First-principles data

With PET-OMAD-S (machine-learned potential), we obtain for Zr2PdAuGa2 [P3m1] (P3m1 ordered phase, 25% dissimilar pairs) a formation energy of -0.7 eV per atom. Calculations on CoAu2Ni2 [I4mm] with DFT-PBEsol yield a formation energy of 0.1 eV per atom. With MS0, we obtain for Cd2Be3S5 [I-4m2] (remark: doubtful: it includes the strain energy of another functional's geometry) a formation energy of -0.9 eV per atom. With SevenNet-0+D3(BJ) (machine-learned potential), we obtain for lead scandium tantalate (Pb2ScTaO6) [P4/mmm] a formation energy of -2.4 eV per atom. With DFT-r2SCAN, we obtain for PbMn4Se2Te3 [I-4m2] a formation energy of -0.6 eV per atom. With DFT-r2SCAN, we obtain for FeNiMn2O6 [R3] (remark: not the ground state) a formation energy of -1.8 eV per atom. With SCAN, we obtain for Hf4MoSe8Te2 [P3m1] (remark: doubtful: it includes the strain energy of another functional's geometry) a formation energy of -1.1 eV per atom. Calculations on WRu3NiSi5 [P4mm] with DFT-r2SCAN yield a formation energy of -0.4 eV per atom. With MS-PBEl, we obtain for MAX-phase Zr2GaC (remark: doubtful: it includes the strain energy of another functional's geometry) a formation energy of -0.8 eV per atom. With WC, we obtain for Sr3Ga3Ge2TaO14 [P321] (remark: doubtful: it includes the strain energy of another functional's geometry) a formation energy of -2.5 eV per atom. With DFT-r2SCAN, we obtain for Cs2SnBrCl3I2 [Amm2] a formation energy of -1.5 eV per atom. Calculations on Sr4N2FBr [R-3m] with DFT-PBEsol yield a formation energy of -1.7 eV per atom. With DFT (LDA), we obtain for SrPdCoAl5 [Imm2] (remark: doubtful: it includes the strain energy of another functional's geometry) a formation energy of -0.5 eV per atom. With DFT-PBEsol, we obtain for BeTiIrAl [F-43m] a formation energy of -0.7 eV per atom. Calculations on K4CdAs2 [R-3m] with PET-OMAD-S+D3(BJ) (machine-learned potential) yield a formation energy of -0.4 eV per atom. Calculations on RhSiS [P2_1/c] with SCAN yield a formation energy of -0.7 eV per atom. With r2SCAN+D3(BJ), we obtain for CsCdInP2 [C2/m] (remark: doubtful: it includes the strain energy of another functional's geometry) a formation energy of -0.4 eV per atom. With MS2, we obtain for Nb2TaW6 [C2/m] (remark: doubtful: it includes the strain energy of another functional's geometry) a formation energy of 0.0 eV per atom. With DFT-PBEsol, we obtain for HfZr4Zn5 [P4/mmm] a formation energy of -0.3 eV per atom. Calculations on Nb3Co2NiSi3 [P3m1] with SevenNet-l3i5 (machine-learned potential) yield a formation energy of -0.3 eV per atom. Calculations on TiTa4Mn5 [P4/mmm] with LAK (remark: doubtful: it includes the strain energy of another functional's geometry) yield a formation energy of 0.1 eV per atom. Calculations on Ge2CdBr6 [P-31m] with DFT (LDA) yield a formation energy of -1.2 eV per atom. Calculations on CaLaAl4 [F-43m] with DFT-PBEsol yield a formation energy of -0.4 eV per atom. With rVV10, we obtain for Hf2NbS5Te [P3m1] a formation energy of -1.3 eV per atom. Calculations on AgHgS [Ima2] with PBEsol+D3(BJ) (remark: doubtful: it includes the strain energy of another functional's geometry) yield a formation energy of 0.0 eV per atom. With MACE-MPA-0 (machine-learned potential), we obtain for BeMg3S2Te2 [R3m] a formation energy of -1.0 eV per atom. With DFT-r2SCAN, we obtain for BaZnGa2Ge [C2] a formation energy of -0.4 eV per atom. With mBEEF, we obtain for CdSn3Se2Te2 [R3m] (remark: doubtful: it includes the strain energy of another functional's geometry) a formation energy of -0.3 eV per atom. Calculations on HfCo4Ga3 [I4/mmm] with rSCAN (remark: doubtful: it includes the strain energy of another functional's geometry) yield a formation energy of -0.3 eV per atom. Calculations on ZrMo2C2 [Immm] with rev-vdW-DF2 (remark: doubtful: it includes the strain energy of another functional's geometry) yield a formation energy of -0.4 eV per atom. Calculations on Pb2SnS3 [Pmmn] with rMS-RPBEl yield a formation energy of -0.4 eV per atom. Calculations on WPt3 [P63/mmc] with DFT-r2SCAN yield a formation energy of -0.2 eV per atom.